Simulation summary

With PBEsol, we obtain for a (100)-oriented Nb4VGa3 surface [I4/mcm] (slab thickness = 10.1 Å) a surface energy per unit area of 2.73 J m-2.

Calculations on a (001)-oriented LiTiSi2O6 pyroxene surface (slab thickness = 9.9 Å) with r²SCAN yield a surface energy per unit area of 1.70 J m-2.

With r²SCAN, we obtain for a (100)-oriented BaCoO3 surface [Cmcm] (slab thickness = 8.5 Å) a surface energy per unit area of 0.68 J m-2.

Calculations on the (010) surface of IrAsTe [P21/c] (12.3 Å film) with r2SCAN+SOC (remark: doubtful: it includes the strain energy of another functional's geometry) yield a surface energy per unit area of 1.26 J m-2.

Calculations on a (010)-oriented Ta3W2Mo surface [Cmmm] (slab thickness = 13.6 Å) with r2SCAN+SOC yield a surface energy per unit area of 3.00 J m-2.

Calculations on a (001)-oriented SrCuSn2 surface [Cmcm] (slab thickness = 6.8 Å) with SOGGA (remark: doubtful: it includes the strain energy of another functional's geometry) yield a surface energy per unit area of 0.88 J m-2.

Calculations on a (100)-oriented CsCo2S2 surface [I4/mmm] (slab thickness = 7.4 Å) with PET-OMat-S (machine-learned potential) yield a surface energy per unit area of 0.29 J m-2.

With HSE06, we obtain for a (010)-oriented PdZn5 surface [Amm2] (slab thickness = 4.2 Å) (remark: doubtful: it includes the strain energy of another functional's geometry) a surface energy per unit area of 1.13 J m-2.

Calculations on a (11-20)-oriented Mg6Y2Zr surface [P6/mmm] (slab thickness = 8.9 Å) with r2SCAN+rVV10 (remark: doubtful: it includes the strain energy of another functional's geometry) yield a surface energy per unit area of 1.10 J m-2.

Calculations on a (100)-oriented SrScP surface [P4/nmm] (slab thickness = 22.9 Å) with r²SCAN yield a surface energy per unit area of 0.85 J m-2.

With vdW-DF-cx, we obtain for the (010) surface of Y4N2STe2 [C2/m] (7.9 Å film) (remark: doubtful: it includes the strain energy of another functional's geometry) a surface energy per unit area of 1.17 J m-2.

Calculations on a (010)-oriented BeCdSe2 surface [Pmc21] (slab thickness = 13.9 Å) with HSE06 yield a surface energy per unit area of 0.39 J m-2.

Calculations on a (110)-oriented full-Heusler ZrNi2Sn surface (slab thickness = 8.8 Å) with SevenNet-l3i5 (machine-learned potential) yield a surface energy per unit area of 1.17 J m-2.

With LDA, we obtain for a (110)-oriented TiFeCoGa surface [F-43m] (slab thickness = 8.1 Å) (remark: doubtful: it includes the strain energy of another functional's geometry) a surface energy per unit area of 2.91 J m-2.

Calculations on a (010)-oriented ordered Mg0.5Hg0.5S surface [Cm] (slab thickness = 4.1 Å) with MACE-MPA-0 (machine-learned potential) yield a surface energy per unit area of 0.26 J m-2.

With r²SCAN, we obtain for the (110) surface of V3Ag2 [I4/mmm] (4.2 Å film) a surface energy per unit area of 1.74 J m-2.

Calculations on the (10-10) surface of Hf6PtSe2 [P-62m] (12.8 Å film) with r2SCAN+SOC (remark: doubtful: it includes the strain energy of another functional's geometry) yield a surface energy per unit area of 1.21 J m-2.

With r2SCAN+SOC, we obtain for a (001)-oriented ε-Au3In surface (slab thickness = 15.4 Å) (remark: doubtful: it includes the strain energy of another functional's geometry) a surface energy per unit area of 0.68 J m-2.

Calculations on a (001)-oriented Ir2Si surface [Pnma] (slab thickness = 7.6 Å) with PBEsol yield a surface energy per unit area of 2.33 J m-2.

With r2SCAN+D3(BJ), we obtain for a (100)-oriented KCaBrI2 surface [P21/m] (slab thickness = 17.5 Å) (remark: doubtful: it includes the strain energy of another functional's geometry) a surface energy per unit area of 0.25 J m-2.

With PET-OMat-S (machine-learned potential), we obtain for a (001)-oriented LaZr2Sn surface [Cmcm] (slab thickness = 6.6 Å) a surface energy per unit area of 1.23 J m-2.

With r2SCAN+SOC, we obtain for the (100) surface of Sr2Pt2Al3 [C2/m] (4.9 Å film) (remark: doubtful: it includes the strain energy of another functional's geometry) a surface energy per unit area of 0.97 J m-2.

Calculations on the (110) surface of Y2RhPd [Fm-3m] (4.8 Å film) with SevenNet-0 (machine-learned potential) yield a surface energy per unit area of 0.86 J m-2.

Calculations on a (010)-oriented Ca2CdSb2 surface [Pnma] (slab thickness = 6.9 Å) with HSE06 (remark: doubtful: it includes the strain energy of another functional's geometry) yield a surface energy per unit area of 0.82 J m-2.

Calculations on a (101)-oriented CaLa2Pt2 surface [P4/mbm] (slab thickness = 14.4 Å) with r2SCAN+SOC (remark: doubtful: it includes the strain energy of another functional's geometry) yield a surface energy per unit area of 1.04 J m-2.

With SevenNet-l3i5 (machine-learned potential), we obtain for a (010)-oriented Ba2Zn2PAsO surface [Cm] (slab thickness = 4.0 Å) a surface energy per unit area of 0.52 J m-2.

Calculations on a (10-10)-oriented Ta4W5 surface [P-3m1] (slab thickness = 15.7 Å) with HSE06 (remark: doubtful: it includes the strain energy of another functional's geometry) yield a surface energy per unit area of 3.66 J m-2.

With mBEEF, we obtain for a (11-20)-oriented Ru2BiO6 surface [P-31m] (slab thickness = 10.4 Å) (remark: doubtful: it includes the strain energy of another functional's geometry) a surface energy per unit area of 0.97 J m-2.

With PBEsol, we obtain for a (001)-oriented Nb2WMo6 surface [C2/m] (slab thickness = 9.8 Å) a surface energy per unit area of 3.29 J m-2.

With r²SCAN, we obtain for a (11-20)-oriented ordered Sn0.25Ge0.75 surface [R-3] (slab thickness = 10.3 Å) a surface energy per unit area of 0.70 J m-2.

Calculations on a (11-20)-oriented CsLaTe2 surface [R3m] (slab thickness = 9.3 Å) with r2SCAN+SOC (remark: doubtful: it includes the strain energy of another functional's geometry) yield a surface energy per unit area of 0.41 J m-2.

With PBEsol, we obtain for the (11-20) surface of Ti2Ru3Sb2 [R3m] (6.5 Å film) a surface energy per unit area of 1.91 J m-2.